Task: estimate the DD-PBE0 on HSE06 geometries result for a chlorine–vacancy defect pair (Cl_O–V_O) in baddeleyite (ZrO2) (charge +2, spin 1/2, on the O site with 3 Zr at a mean 2.09 Å and the O site with 3 Zr at a mean 2.09 Å, about C1 symmetry, nucleus: Zr with 6 O at 2.03 to 2.29 Å and 1 Cl at 2.55 Å, 6.07 Å from the atom with the most spin) (remark: not checked against measurements).
Answer: ⁹¹Zr quadrupole coupling constant CQ -38.2 MHz

Q: What does HSE06 give for a magnesium–nitrogen defect pair (Mg_Hf–N_O) in HfZrO4 in Pc, No. 7 (polar orthorhombic phase, Hf and Zr in alternate (001) planes, charge +2, spin 1/2, on the O site with 2 Hf and 1 Zr at a mean 2.11 Å, about C1 symmetry, nucleus: Zr with 7 O at 2.09 to 2.29 Å, 3.02 Å from the atom with the most spin)?
A: The ⁹¹Zr quadrupole coupling constant CQ is -32.5 MHz, the electric field gradient asymmetry parameter is 0.73, the net spin within the atom's Voronoi cell is 0.011 electrons, the site-projected net spin of s character (PAW sphere) is 0.004 electrons, the atomic p spin population ρp (PAW sphere) is 0.002 electrons and the atomic d spin population ρd (PAW sphere) is 0.006 electrons.

Task: estimate the PBEsol on HSE06 geometries result for a zirconium–oxygen defect pair (Zr_Hf–O_i) in orthorhombic HfO2 in Pca2_1, No. 29 (charge +1, spin 1/2, about C1 symmetry, nucleus: Zr with 8 O at 2.05 to 2.30 Å, part of the defect, 2.2 Å from the atom with the most spin) (remark: this charge is never the stable one; the electron may be partly the host's own).
Answer: ⁹¹Zr quadrupole coupling constant CQ 36.2 MHz and net spin within the atom's Voronoi cell -0.006 electrons